Computed values

PBEsol gives a V$_\text{Hf}^{0}$ center in tetragonal HfZr$_{2}$NbN$_{4}$ in I-4m2 (32-atom cell) (remark: doubtful) a density of states within about 0.4 eV of the Fermi energy of 0.333 states/eV per atom.
PBEsol gives a neutral Si-on-Ge antisite in GeSiC in P-3m1 (24-atom cell) a density of states within about 0.4 eV of the Fermi energy of 0.141 states/eV per atom.
HSE06 gives a Ga$_\text{Si}$ center (site 2 of 2) in tetragonal CaZrMn$_{4}$Si$_{4}$ in P4/mmm (1 in 16) a density of states within about 0.4 eV of the Fermi energy of 0.279 states/eV per atom, a net spin magnetization integrated over the cell of 61.58 Bohr magnetons and a maximum local spin moment of 4.050 Bohr magnetons.
PBEsol predicts that TaNbRu in Fmm2 (remark: doubtful: the average over energy may be far from the value at the Fermi level itself, and can even change the other way) has a density of states within about 0.4 eV of the Fermi energy of 0.852 states/eV per atom.
LDA predicts that a Bi$_\text{Mo}$ center (site 2 of 2) in monoclinic TiMo$_{2}$S$_{6}$ in Cm (1 in 6) has a density of states within about 0.4 eV of the Fermi energy of 0.419 states/eV per atom.
LDA gives a Mg$_\text{Cu}^{0}$ center in hexagonal MgCu$_{2}$In in P6$_{3}$/mmc (32-atom cell) a density of states within about 0.4 eV of the Fermi energy of 0.273 states/eV per atom.
PBEsol gives tetragonal Ti$_{2}$NbRu$_{3}$ in P4/mmm a density of states within about 0.4 eV of the Fermi energy of 0.614 states/eV per atom.
vdW-DF2 gives a Cd$_\text{In}$ center in cubic Cu$_{2}$In in Fd-3m (1 in 8) (remark: doubtful) a density of states within about 0.4 eV of the Fermi energy of 0.336 states/eV per atom.
HSE06 predicts that trigonal Sr$_{3}$NbAl$_{2}$O$_{9}$ in P-3m1 has a density of states within about 0.4 eV of the Fermi energy of 0.292 states/eV per atom, a shear modulus (VRH average) of 96.99 GPa, a modulus of elasticity (Hill average) of 245.9 GPa, a C$_{11}$ of 309.4 GPa, a C$_{12}$ of 119.5 GPa and a C$_{13}$ of 98.77 GPa.
PBEsol+U gives a Nb$_\text{W}$ center in tetragonal WVO$_{4}$ in P-42$_{1}$m (25% Nb) a density of states within about 0.4 eV of the Fermi energy of 0.360 states/eV per atom, a near-E$_{F}$ spin polarization of 18.37 % and a maximum local spin moment of 2.240 Bohr magnetons.
BEEF-vdW predicts that tetragonal SrRhCoSn$_{2}$ in P4/nmm has a density of states within about 0.4 eV of the Fermi energy of 0.752 states/eV per atom.
PBEsol gives cubic Ta$_{6}$AlGe in Pm-3 a density of states within about 0.4 eV of the Fermi energy of 1.053 states/eV per atom.
HSE12 predicts that a Ta$_\text{Ti}$ center in tetragonal CrTi$_{2}$Ge$_{2}$ in P4/mbm (1 in 12) has a density of states within about 0.4 eV of the Fermi energy of 0.271 states/eV per atom.
r2SCAN gives monoclinic W$_{4}$Mo$_{3}$ in C2/m a density of states within about 0.4 eV of the Fermi energy of 0.493 states/eV per atom.
HSE06 gives Hf5Mo5Ge6 in P321 a density of states within about 0.4 eV of the Fermi energy of 0.472 states/eV per atom.
HSE12s gives orthorhombic ordered Ir$_{4}$Mg$_{2.5}$Cd$_{0.5}$Si in Amm2 a density of states within about 0.4 eV of the Fermi energy of 0.229 states/eV per atom and an energy relative to the composition-weighted average of Ir$_{4}$Cd$_{3}$Si and Ir$_{4}$Mg$_{3}$Si in their I4/mmm forms of -11.27 meV per atom.
r2SCAN predicts that an I$_\text{Te}$ center in tetragonal Ni$_{5}$InTe in P4/mmm (1 in 4) has a density of states within about 0.4 eV of the Fermi energy of 0.666 states/eV per atom.
SG4 gives monoclinic Sc$_{4}$Nb$_{6}$Ge$_{5}$As in Cm (close pair) a density of states within about 0.4 eV of the Fermi energy of 0.544 states/eV per atom.
OFR2 gives rhombohedral TaNb$_{2}$WS$_{8}$ in R3m a density of states within about 0.4 eV of the Fermi energy of 0.523 states/eV per atom.
r2SCAN+D3(BJ) predicts that orthorhombic niobium disulfide in Cmcm (remark: doubtful: a missing or small moment may come from starting with too little spin, or none) has a density of states within about 0.4 eV of the Fermi energy of 0.690 states/eV per atom.
HISS predicts that orthorhombic Ti$_{3}$Ir$_{2}$NiInAl$_{2}$ in Amm2 has a density of states within about 0.4 eV of the Fermi energy of 0.117 states/eV per atom.
LDA predicts that a Ca$_\text{Pd}$ center in cubic PdAl$_{2}$ in Fm-3m (12.5% Ca) has a density of states within about 0.4 eV of the Fermi energy of 0.342 states/eV per atom.
HISS predicts that Ga substituting for In in Pd2Au3In in Fddd (25% Ga) has a density of states within about 0.4 eV of the Fermi energy of 0.256 states/eV per atom.
r2SCAN+SOC predicts that a Cl$_\text{Tc}^{0}$ center in beta-technetium trichloride (32-atom cell) has a density of states within about 0.4 eV of the Fermi energy of 0.647 states/eV per atom.
r2SCAN gives orthorhombic SrCa$_{2}$ZnN in Pmmm a density of states within about 0.4 eV of the Fermi energy of 0.651 states/eV per atom.
LDA gives a neutral Ge interstitial in Sn6Ge9Si in Cm (32-atom cell) a density of states within about 0.4 eV of the Fermi energy of 0.271 states/eV per atom.
N12 gives MoWGe2Si2 in Amm2 a density of states within about 0.4 eV of the Fermi energy of 0.192 states/eV per atom.
WC predicts that tetragonal CaMg$_{4}$Ge$_{3}$ in P4/mmm has a density of states within about 0.4 eV of the Fermi energy of 0.204 states/eV per atom.
HSE06 gives ScFe4P2 in P42/mnm a density of states within about 0.4 eV of the Fermi energy of 0.274 states/eV per atom, a near-E$_{F}$ spin polarization of -40.49 % and a maximum local spin moment of 2.963 Bohr magnetons.
OFR2 gives TaNb5 in F-43m a density of states within about 0.4 eV of the Fermi energy of 0.985 states/eV per atom and a mixing enthalpy (reference states: Nb and Ta, both in space group Fd-3m) of -16.64 meV per atom.
r2SCAN+SOC predicts that tetragonal LaZr$_{8}$ in I4/mmm has a density of states within about 0.4 eV of the Fermi energy of 1.342 states/eV per atom.
GAM predicts that MoWSi6C8 in Amm2 (remark: doubtful: the cells may be in different spin or electronic states, so their differences needn't come from the stated change) has a density of states within about 0.4 eV of the Fermi energy of 0.510 states/eV per atom and an energy relative to the composition-weighted average of MoSi$_{3}$C$_{4}$ and WSi$_{3}$C$_{4}$ in their Fmm2 forms of 19.62 meV per atom.